Simulation summary

Compound; Space group; Method; Result
MgPt2Y; #225; r2SCAN; "density 11.17 g/cm³; mean distance to the nearest neighbour 2.896 Å; lattice constant a 6.689 Å; mean distance from the Pt site to its 8 nearest neighbours 2.896 Å"
Nb2MoO8; Cmm2; r2SCAN; "density 4.415 g/cm³; mean distance to the nearest neighbour 1.839 Å; lattice constant a 3.776 Å; lattice constant b 20.59 Å; mean distance from the Nb site to its 5 nearest neighbours 1.964 Å"